Simulation summary

According to PET-OMat-S (machine-learned potential), rhombohedral ordered AlP0.125As0.875 in R3m, no. 160 has a volume of 23.2 Å³ per atom.